First-principles data

Within r2SCAN, Zr2Ti4Co3N3 [C2/c] is found to have a number of electrons in occupied 4d states per Zr atom of 2.9, an occupied Zr 4d band center relative to the Fermi level of -2.56 eV, a number of electrons in occupied 3d states per Ti atom of 2.7, an occupied Ti 3d band center relative to the Fermi level of -2.64 eV, a number of electrons in occupied 3d states per Co atom of 7.8 and an occupied Co 3d band center relative to the Fermi level of -2.19 eV.
Within r2SCAN+U, RbCeNiF6 [P-31c] is found to have a number of electrons in occupied 4p states per Rb atom of 6.0, a barycentre of the filled part of the Rb 4p band referenced to the valence band edge E_v of -10.65 eV, a number of electrons in occupied 5d states per Ce atom of 0.9, a barycentre of the filled part of the Ce 5d band referenced to the valence band edge E_v of -6.03 eV, a number of electrons in occupied 4f states per Ce atom of 1.2 and a barycentre of the filled part of the Ce 4f band referenced to the valence band edge E_v of -0.41 eV.
Within r2SCAN, BaRuIrSi2 [I-4m2] is found to have a number of electrons in occupied 5p states per Ba atom of 6.0, an occupied Ba 5p band center relative to the Fermi level of -13.25 eV, a number of electrons in occupied 4d states per Ru atom of 7.6, an occupied Ru 4d band center relative to the Fermi level of -2.42 eV, a number of electrons in occupied 5d states per Ir atom of 8.2 and an occupied Ir 5d band center relative to the Fermi level of -3.27 eV.
Within r2SCAN+rVV10, NaH6TeO6F [R3] is found to have a number of electrons in occupied 2p states per O atom of 5.0, a barycentre of the filled part of the O 2p band referenced to the valence band edge E_v of -2.19 eV, a number of electrons in occupied 2p states per F atom of 5.7 and a barycentre of the filled part of the F 2p band referenced to the valence band edge E_v of -1.43 eV.
Within r2SCAN, ordered TiIn0.75Al0.25 [P4/mmm] is found to have a number of electrons in occupied 3d states per Ti atom of 2.9, an occupied Ti 3d band center relative to the Fermi level of -1.34 eV, a number of electrons in occupied 5s states per In atom of 1.1, an occupied In 5s band center relative to the Fermi level of -6.37 eV, a number of electrons in occupied 5p states per In atom of 2.5 and an occupied In 5p band center relative to the Fermi level of -3.23 eV.
Within r2SCAN+rVV10, In3HfBr7 [Cm] is found to have a number of electrons in occupied 5s states per In atom of 1.9, a barycentre of the filled part of the In 5s band referenced to the valence band edge E_v of -2.78 eV, a number of electrons in occupied 5p states per In atom of 0.9, a number of electrons in occupied 5d states per Hf atom of 2.5, a number of electrons in occupied 4p states per Br atom of 5.3 and a barycentre of the filled part of the Br 4p band referenced to the valence band edge E_v of -2.96 eV.
Within r2SCAN, Ca3PtIn3Sn2 [P-62m] is found to have a number of electrons in occupied 5s states per Sn atom of 1.5, an occupied Sn 5s band center relative to the Fermi level of -7.26 eV, a number of electrons in occupied 5p states per Sn atom of 3.5 and an occupied Sn 5p band center relative to the Fermi level of -1.94 eV.
CeEuCuTeSe2 [Cmcm] was studied in r2SCAN+rVV10, where its number of electrons in occupied 4p states per Se atom equals 4.6 and its barycentre of the filled part of the Se 4p band referenced to the valence band edge E_v equals -3.50 eV.
KBi2SbO6 [R3] was studied in r2SCAN, where its number of electrons in occupied 3p states per K atom equals 5.9, its barycentre of the filled part of the K 3p band referenced to the valence band edge E_v equals -12.05 eV, its number of electrons in occupied 6s states per Bi atom equals 1.8, its barycentre of the filled part of the Bi 6s band referenced to the valence band edge E_v equals -8.54 eV, its number of electrons in occupied 6p states per Bi atom equals 1.3 and its barycentre of the filled part of the Bi 6p band referenced to the valence band edge E_v equals -3.76 eV.
Within r2SCAN, Sc6NiPd5 [Immm] is found to have a number of electrons in occupied 3d states per Sc atom of 1.8, an occupied Sc 3d band center relative to the Fermi level of -2.42 eV, a number of electrons in occupied 3d states per Ni atom of 8.9, an occupied Ni 3d band center relative to the Fermi level of -1.96 eV, a number of electrons in occupied 4d states per Pd atom of 9.3 and an occupied Pd 4d band center relative to the Fermi level of -3.77 eV.
HfZrAs [P-62m] was studied in r2SCAN, where its number of electrons in occupied 5d states per Hf atom equals 3.2, its occupied Hf 5d band center relative to the Fermi level equals -2.71 eV, its number of electrons in occupied 4d states per Zr atom equals 3.2, its occupied Zr 4d band center relative to the Fermi level equals -2.30 eV, its number of electrons in occupied 4s states per As atom equals 1.4 and its occupied As 4s band center relative to the Fermi level equals -12.50 eV.
Within r2SCAN, Ti4GaSnN2 [P-6m2] is found to have a number of electrons in occupied 5s states per Sn atom of 1.4, an occupied Sn 5s band center relative to the Fermi level of -8.24 eV, a number of electrons in occupied 5p states per Sn atom of 2.8, an occupied Sn 5p band center relative to the Fermi level of -4.25 eV, a number of electrons in occupied 2p states per N atom of 4.1 and an occupied N 2p band center relative to the Fermi level of -5.67 eV.
BaAgSi2 [Cmcm] was studied in r2SCAN, where its number of electrons in occupied 5p states per Ba atom equals 6.0, its occupied Ba 5p band center relative to the Fermi level equals -13.23 eV, its number of electrons in occupied 4d states per Ag atom equals 9.8, its occupied Ag 4d band center relative to the Fermi level equals -4.99 eV, its number of electrons in occupied 3p states per Si atom equals 3.3 and its occupied Si 3p band center relative to the Fermi level equals -2.74 eV.
Ba2NCl [R-3m] was studied in r2SCAN+rVV10, where its number of electrons in occupied 5p states per Ba atom equals 5.9, its barycentre of the filled part of the Ba 5p band referenced to the valence band edge E_v equals -12.60 eV, its number of electrons in occupied 2p states per N atom equals 4.8, its barycentre of the filled part of the N 2p band referenced to the valence band edge E_v equals -0.48 eV, its number of electrons in occupied 3p states per Cl atom equals 5.7 and its barycentre of the filled part of the Cl 3p band referenced to the valence band edge E_v equals -4.76 eV.
Within r2SCAN, La2Pt4AuGe3 [P-4m2] is found to have a number of electrons in occupied 5d states per Au atom of 9.6, an occupied Au 5d band center relative to the Fermi level of -4.76 eV, a number of electrons in occupied 4s states per Ge atom of 1.4, an occupied Ge 4s band center relative to the Fermi level of -9.16 eV, a number of electrons in occupied 4p states per Ge atom of 2.8 and an occupied Ge 4p band center relative to the Fermi level of -3.77 eV.
ordered AgTe0.5S0.5 [P2_1] was studied in r2SCAN, where its number of electrons in occupied 3p states per S atom equals 4.7 and its barycentre of the filled part of the S 3p band referenced to the valence band edge E_v equals -3.36 eV.